Computed values

With LDA (VWN), we obtain for MgZn2Se3 (space group No. 119) (-3% (001) biaxial strain, out-of-plane dimension fixed) a computed Eg (direct) of 1.620 eV.

Calculations on BaZrP2O8 (space group No. 164) with r2SCAN yield a formation enthalpy of -3.13 eV/atom.